Calculated properties

When In3Al2P2As3 in Imm2 is calculated with r²SCAN, the lattice parameter along the a axis is 4.130 angstrom, the cell length b is 4.140 angstrom and the unit-cell parameter c is 29.30 angstrom.
We ran LDA on Ni6CoPt in P-6m2 and found that its electronic density of states near the Fermi level (within about 0.4 eV) is 1.589 states/eV per atom, its spin polarization near EF is -60.63 % and its maximum local spin moment is 1.796 μB.
When Al2GaB3N6 in P31m is calculated with LAK, the computed VBM–CBM gap is 4.93 eV.
We ran HSE06 on a (100)-oriented film of Ti2Nb3Ru5 (thickness ≈ 13 Å, indexed as {211} in the underlying cubic cell, Al substituted for the outermost Ru) and found that its computed VBM–CBM gap is 0.00 eV.
When Se_Mo in cubic perovskite BaMoO3 (substitution level 1/8) is calculated with GGA-PBEsol (remark: doubtful: the cell's symmetry or starting geometry may have kept it from a lower structure), the energy of substitution is 5.53 eV.
When Sc_Rh⁰ (next to 8 Sc) in Sc4Rh5In in P4/mmm, no. 123 (relative to the pure elements, supercell of 40 atoms) is calculated with HSE06 (remark: doubtful: it includes the strain energy of another functional's geometry), the ΔEf is 3.65 eV.
We ran LDA on MgNiSi in P4/nmm, no. 129 (remark: doubtful: it includes the strain energy of another functional's geometry) and found that its formation enthalpy is -0.45 eV atom⁻¹.
We ran HSE06 on Se_S⁰ (next to 6 Cd) in Cd2SnS2Se in P3m1, no. 156 (24-site supercell) and found that its computed largest spacing between adjacent energy levels near the Fermi level is 0.344 eV and its computed electronic gap between occupied and empty levels is 0.344 eV.
We ran HSE06 on a W2MoCrN4(11-20) slab in P-6m2, no. 187 (7.0 Å thick) and found that its computed VBM–CBM gap is 0.00 eV.
We ran PET-MAD-S 1.6 (machine-learned potential) on CsZnBr3 in C2/m, no. 12 and found that its formation enthalpy is -1.62 eV atom⁻¹.
We ran vdW-DF3-opt2 on Pb substituting for Al in RuAl2 in Fddd (1 in 32) (remark: doubtful: it includes the strain energy of another functional's geometry) and found that its energy of substitution is 3.34 eV.
We ran vdW-DF-cx on Y2Zn6Ge3 in P-62m, no. 189 and found that its computed VBM–CBM gap is 0.00 eV.
We ran r²SCAN on CaPt3Si in I4mm, no. 107 and found that its formation enthalpy is -1.02 eV atom⁻¹.
We ran MACE-MPA-0 (machine-learned potential) on Au_Pt in BaSrPt in F-43m, no. 216 (substitution level 1/8) and found that its energy of substitution is 0.34 eV.
When Cu_Al⁰ in TaCuAl2 in P4/mmm, no. 123 (32-site supercell) is calculated with GGA-PBEsol, the electronic density of states near the Fermi level (within about 0.4 eV) is 0.309 states/eV per atom.
We ran MACE-MPA-0 (machine-learned potential) on the (100) surface of Mg6AuZn in I4/mmm (11.4 Å film) and found that its surface energy σ is 0.68 J/m2.